Mn2Nb (#194), (10-11) facet, Nb termination above 2 Mn and, on the other side, NbMn termination above Mn by r²SCAN -> average surface energy 2.41 J/m2, mean tensile surface stress τ (in-plane average) 0.6 N/m
wurtz-stannite CdLi2SiS4, point defect P_Si by r2SCAN with HSE06 band edges -> emission bandwidth at 300 K for hole capture by a center of charge -1 0.68 eV
rock-salt TiN, V_Ti-mediated Al_Ti diffusion by r²SCAN (remark: The lowest form has the vacancy as far from the guest as the definition allows, so they may repel, and be kept together only by the definition) -> migration energy (Em) for three-dimensional transport 3.80 eV, highest transition-state energy among solute hops 2.44 eV
Ag3SbSe2S2 (#5), (001) facet, a half layer of Ag termination above Se by r2SCAN+rVV10 -> direction-averaged surface stress (tensile positive) -0.4 N/m